DFT results

- trigonal CNZr$_{6}$ [P$\bar{3}$1c], (0001) surface, N-terminated, with 3 Zr beneath: r²SCAN work function 4.2 eV
- Zr5Al3 [I4/mcm], (100) surface, ending in Zr over Al: r²SCAN work function 3.8 eV; vs experimental value: Zr5Al3 (phase not stated): work function = 3 eV (1550 K, approximate)
- Ca2PdAuAs2 [P-6m2], (0001) surface, ending in AuAs over Ca: r²SCAN work function 5.6 eV
- delafossite AgNiO$_{2}$ [R$\bar{3}$m], (01$\bar{1}$2) surface, O-terminated, with AgNi beneath: r²SCAN work function 5.3 eV
- rock salt AsSc [Fm$\bar{3}$m], (111) surface, terminated by half a layer of Sc, with As beneath: r²SCAN work function 2.4 eV
- orthorhombic As$_{2}$CdEu$_{2}$ [Cmc2$_{1}$], (001) surface, Eu-terminated, with Eu and As beneath: r2SCAN+rVV10 work function 2.6 eV
- monoclinic SiY [P2$_{1}$/m], (001) surface, Y-terminated, with Si beneath: r²SCAN work function 2.4 eV
- rhombohedral Cu$_{2}$GaSr [R$\bar{3}$m], (0001) surface, Sr-terminated, with Cu beneath: r²SCAN work function 3.0 eV
- In5Bi2Te [Cm], (010) surface, ending in In1.5Bi1.5 (out of In2Bi2) over In3Te: r2SCAN+rVV10 work function 4.0 eV
- rhombohedral Ni$_{4}$Ti$_{3}$ [R$\bar{3}$], (10$\bar{1}$1) surface, Ni-terminated, with Ti beneath: r²SCAN work function 3.8 eV
- cubic AsNiSe [P2$_{1}$3], (110) surface, terminated by half a layer of Se, with Ni$_{2}$AsSe beneath: r²SCAN work function 5.2 eV
- triclinic Cu$_{2}$S$_{3}$SeSnZn [P1], (11$\bar{1}$) surface, Cu-terminated, with SnS$_{2}$ beneath: r²SCAN work function 5.4 eV
- tetragonal CoIr [I4$_{1}$/amd], (001) surface, CoIr-terminated, with CoIr beneath: r²SCAN work function 5.1 eV
- monoclinic GaO$_{5}$SrTe [C2/c], (010) surface, terminated by half a layer of Te, with 3 O beneath: r²SCAN work function 4.2 eV
- tetragonal LaSbSc [I4/mmm], (101) surface, terminated by half a layer of Sc, with La beneath: r2SCAN+rVV10 work function 2.9 eV
- tetragonal MoN$_{2}$Ti [P4/mmm], (001) surface, TiN-terminated, with MoN beneath: r²SCAN work function 3.3 eV
- tetragonal Ge$_{2}$MgTb$_{2}$ [P4/mbm], (110) surface, Tb-terminated, with Ge beneath: r²SCAN work function 2.7 eV
- orthorhombic PbS$_{4}$Yb$_{2}$ [Pnma], (110) surface, terminated by S (out of Pb$_{2}$S$_{2}$), with Yb (out of YbS), half a layer of S, S (out of YbS), YbS, Pb$_{2}$S (out of Pb$_{2}$S$_{2}$) and YbS beneath: r2SCAN+rVV10 work function 4.9 eV
- tetragonal Al$_{7}$CaCuLa [P4mm], (001) surface, Cu-terminated, with 2 Al beneath: r²SCAN work function 4.4 eV
- tetragonal In$_{2}$MgSn [P4mm], (101) surface, In-terminated, with Mg beneath: r²SCAN work function 3.9 eV
- hexagonal Sc$_{8}$Se [P$\bar{6}$2m], (11$\bar{2}$0) surface, Sc-terminated, with Sc$_{2}$Se beneath: r²SCAN work function 3.5 eV
- cubic IrLi$_{2}$Mg [P$\bar{4}$3m], (111) surface, terminated by 3 Li, with LiMg$_{3}$ beneath: r²SCAN work function 3.2 eV
- TiSi2-type Ge$_{2}$Ti, (001) surface, Ge2Ti-terminated, with Ge2Ti beneath: r²SCAN work function 4.2 eV
- AuSr8N4(01-12) surface [R-3m, #166], outermost layer 2 Sr, subsurface 2 N: r2SCAN+rVV10 work function 2.4 eV